Calculated properties

When Si substituting for Mo at the (114)[1-10] symmetric tilt grain boundary in C11b MoSi2 (one antisite atom per 0.81 nm²) is calculated with RPBE (remark: not checked against measurements), the min E_seg vs. substitutional solute in bulk MoSi2 (E_seg < 0: segregation favored) is -2.45 eV.